{"compound": "BiSbS₃", "system": "sheet, parallel bilayer, S-on-S stacking", "method": "r²SCAN+D3(BJ)", "remark": "doubtful", "conduction band minimum below the vacuum level [eV]": 5.24}
{"compound": "CaLa", "space_group": "P4/nmm", "system": "2 + 2 superlattice", "method": "GGA-PBEsol", "average volume per atom [Å³ per atom]": 37.4}
{"compound": "Fe2SeTe", "space_group": "P-6m2", "method": "GGA-PBE", "net magnetic moment μ [μB/atom]": 1.12}
{"compound": "TaS₂ (tantalum disulfide)", "system": "sheet, 2L, θ = 180°, S atop Ta", "method": "LDA (VWN)", "mean density of states in a window of roughly ±0.2 eV centred on E_F [states/eV per atom]": 0.755}
{"compound": "InGaSb2", "space_group": "P-4m2", "system": "2 + 2 superlattice", "method": "PET-OMat-S (machine-learned potential)", "compression modulus [GPa]": 39}
{"compound": "MoS₂ (molybdenum disulfide)", "system": "sheet, 2L, θ = 0°, S-over-hollow registry", "method": "LDA", "calculated lowest direct bandgap [eV]": 1.697}
{"compound": "PtSe₂ (platinum diselenide)", "system": "sheet, 2L, parallel, top-layer Se over bottom-layer Pt", "method": "LDA", "bilayer E_bind per unit area [J/m2]": 0.197}
{"compound": "CoPdPtNi₂", "space_group": "Pm, no. 6", "system": "SL with (m, n) = (1, 1)", "method": "GGA-PBEsol", "formation energy [eV atom⁻¹]": 0.03}
{"compound": "Ba2ZrTiO6", "space_group": "Pmm2", "method": "GGA-PBEsol", "average volume per atom [Å³ per atom]": 13.7}
{"compound": "MoTe2", "system": "sheet, two layers, turned 180°, Te over a hollow", "method": "rev-vdW-DF2", "valence band maximum below the vacuum level [eV]": 5.11}
{"compound": "ordered Hf₁.₅Zr₁.₅O", "space_group": "P312, no. 149", "system": "SL with (m, n) = (2, 2)", "method": "GGA-PBEsol", "remark": "doubtful: the k-mesh, or the interpolation on it, may be too coarse", "mean density of states in a window of roughly ±0.4 eV centred on E_F [states/eV per atom]": 0.627}
{"compound": "ordered CaTe₀.₅Se₀.₅", "space_group": "P4/mmm, no. 123", "system": "SL with (m, n) = (3, 3)", "method": "HSE06@PBE", "calculated bandgap energy [eV]": 2.39}